Simulation summary

GLLB-SC predicts that a two-dimensional structure of monoclinic ordered Hf₀.₇₅Zr₀.₂₅S₀.₂₅Se₁.₇₅ [Cm] (2L) has a calculated bandgap of 1.09 eV.
When bulk ZnS (zinc blende, F-43m) is measured, the band gap is 3.68 eV (direct, bulk). DFT-HSE06 gives a (110)-oriented zinc-blende ZnS surface [F4̄3m] (11.4 Å slab) a calculated bandgap of 3.64 eV.